First-principles data

Li₂TaNbO₆ (R3̄), +3.6% biaxial strain in the (0001) plane, other dimensions held; PBE; calculated lowest direct bandgap: 2.699 eV
IrPt₂PdSi₄ (Pm); LAK; N(E) within ~0.2 eV of E_F: 0.220 states/eV per atom
Dy₂VSe₅ (Pbam); PBE; V/N: 22.5 Å^3/atom
IrWO₅ (Amm2), -2% uniaxial strain along [010]; PBEsol; N(E) within ~0.2 eV of E_F: 0.238 states/eV per atom; strain energy per atom: 6.758 meV/atom; longitudinal stress in uniaxial tension (+) or compression (−): -8.504 GPa
MoSeTe, 2D slab, +1.2% uniaxial strain in its plane, at right angles to a shortest lattice vector; Stillinger-Weber (force field); strain energy per atom: 1.374 meV/atom; uniaxial stress (tension positive): 1.070 N/m
HfSeTe, 2D slab, +1.2% biaxial strain in its plane; PBE; vacuum work function: 4.85 eV
CdZn3Te4 (Amm2), +1.6% uniaxial strain along [001]; PBE; V/N: 31.0 Å^3/atom
NaAg₃Cl₄ (P4̄3m); PBE; harmonic average of the effective mass of holes over crystal directions: 1.213 mₑ; G_H: 3.00 GPa; aggregate Young's modulus Y (VRH): 8.67 GPa; elastic stiffness c11: 27.78 GPa; elastic stiffness c12: 24.81 GPa
Co₃InSnS₂ (R3̄m); PBE; calculated lowest direct bandgap: 0.429 eV
WTa₃O₈ (Cmmm), +3% biaxial strain in the (001) plane, other dimensions held; PET-OMat-S (machine-learned potential); strain energy per atom: 34.22 meV/atom; mean in-plane normal stress in the tension-positive convention: 13.87 GPa
ordered MnS₀.₅Se₀.₅ (R3̄m), spins alternating (10-10) planes; r2SCAN (remark: doubtful: it includes the strain energy of another functional's geometry); ΔE vs. FM start: -48.73 meV per Mn atom
ordered InP₀.₅As₀.₅ (Pmm2); PBEsol; crystallographic density D_x: 5.203 g cm⁻³; ⟨d_NN⟩: 2.576 angstrom